Calculated properties

1. Ir-Ag compound Ir₈Ag [#139]: SevenNet-l3i5 (machine-learned potential) mean atomic volume 14.7 A^3/atom
2. CS₂ [#64], under 0.5 GPa: r2SCAN+D3(BJ) mean atomic volume 24.2 A^3/atom